First-principles data

Si, nearest-neighbor S_Si–Zn_Si pair, charge 0, atom: S with 3 Si at 2.34 Å and 1 Zn at 2.61 Å, part of the defect / r2SCAN ΔSCF (remark: such values missed their lab check, which had only other elements; one k-point can split like atoms by about 0.3 eV; less sure, as charge may have moved towards the hole) / core-level S 2p binding-energy shift (relative to S on Si's site at charge 0) 0.53 eV / final-state (screening) part of the S 2p shift (relative to S on Si's site at charge 0) 0.30 eV
alpha-quartz SiO2 in P3221, S on O's site next to S on O's site, charge 0, atom: S with 2 Si at 2.08 to 2.09 Å, part of the defect / HSE06 ΔSCF on r2SCAN geometries (remark: such values missed their lab check, which had only other elements) / core-level S 2p binding-energy shift (relative to S on O's site at charge 0) 0.01 eV